1. TlNdS2 (R-3m), P on S's site: the study of a defect in HSE06 (on r2SCAN+rVV10's structures) (remark: 4f levels left out) HSE06 acceptor ionisation energy of the defect, measured from the top of the valence band 0.17 eV, HSE06-calculated depth ΔE of the deepest defect level from the closer of Ec and Ev 0.17 eV